Simulation summary

In-Ga-Zn oxide (amorphous, 5:1:3 metal atomic ratio), O atom (bonded to 1 In, 1 Ga and 2 Zn; 3.41 Å from the defect) at an O vacancy holding one H (charge +1; as H on metal; the missing O was bonded to 1 Ga and 2 Zn; nearest metals Ga at 1.9 Å, Zn at 2.0 Å, Zn at 2.3 Å, In at 3.0 Å and Ga at 3.4 Å) / HSE06 on r2SCAN geometries (remark: such values missed their lab check; a learned potential made the glass) / ¹⁷O quadrupolar coupling constant C_Q -4.61 MHz
In-Ga-Zn oxide (amorphous, 1:3:2 metal atomic ratio), O atom (bonded to 2 Ga and 2 Zn at 1.87 to 2.42 Å), defect-free, melt-quenched sample 5 / r2SCAN with semicore states (remark: such values missed their lab check; a learned potential made the glass) / ¹⁷O quadrupolar coupling constant C_Q 3.26 MHz